amorphous indium-zinc oxide (1:3 In:Zn), O atom (bonded to 1 In and 3 Zn; 2.94 Å from the defect) at an O vacancy (charge +2; the missing O was bonded to 1 In and 3 Zn; nearest metals Zn at 2.3 Å, Zn at 2.3 Å, Zn at 2.5 Å, In at 2.5 Å and Zn at 3.1 Å) / DFT (r2SCAN) (remark: not checked against measurements; a learned potential made the glass; includes a lasting rearrangement of the glass; without the cell's charged background, about 0.2 eV higher per unit of positive charge; with the core hole its sign may differ) / initial-state O 1s core-level binding energy shift relative to the O average in the defect-free film: 0.08 eV / change in the atom's initial-state O 1s binding energy on introducing the defect: 0.21 eV
amorphous In-Ga-Zn oxide (In:Ga:Zn = 2:1:1), O atom (bonded to 2 In, 1 Ga and 1 Zn; 3.00 Å from the defect) at an O vacancy holding two H (charge +2; as one H on metal and a hydroxyl; the missing O was bonded to 1 In, 2 Ga and 1 Zn; nearest metals Ga at 1.7 Å, Zn at 2.0 Å, In at 2.2 Å, Ga at 2.9 Å and In at 3.8 Å) / DFT (r2SCAN) (remark: not checked against measurements; a learned potential made the glass; without the cell's charged background, about 0.2 eV higher per unit of positive charge; with the core hole its sign may differ) / initial-state O 1s core-level binding energy shift relative to the O average in the defect-free film: 0.30 eV / change in the atom's initial-state O 1s binding energy on introducing the defect: 0.26 eV
amorphous In-Zn oxide (In:Zn = 2:1), O atom (bonded to 4 Zn; 2.71 Å from the defect) at interstitial H (charge +1; as a hydroxyl; nearest metals Zn at 2.4 Å, Zn at 2.5 Å, Zn at 2.5 Å, In at 2.8 Å and Zn at 2.9 Å) / DFT (r2SCAN) (remark: not checked against measurements; a learned potential made the glass; without the cell's charged background, about 0.2 eV higher per unit of positive charge; with the core hole its sign may differ) / initial-state O 1s core-level binding energy shift relative to the O average in the defect-free film: -0.25 eV / change in the atom's initial-state O 1s binding energy on introducing the defect: 0.10 eV
amorphous gallium-zinc oxide (2:1 Ga:Zn), O atom (bonded to 3 Ga; to 3 Ga and 1 Zn without the defect; 2.28 Å from the defect) at interstitial H (charge -1; as a hydroxyl; nearest metals Ga at 2.4 Å, Zn at 2.4 Å, Zn at 2.5 Å, Ga at 3.0 Å and Ga at 3.4 Å) / DFT (r2SCAN) (remark: not checked against measurements; a learned potential made the glass; metals trap two of the electrons; includes a lasting rearrangement of the glass; without the cell's charged background, about 0.2 eV higher per unit of positive charge; with the core hole its sign may differ) / initial-state O 1s core-level binding energy shift relative to the O average in the defect-free film: -0.17 eV / change in the atom's initial-state O 1s binding energy on introducing the defect: 0.33 eV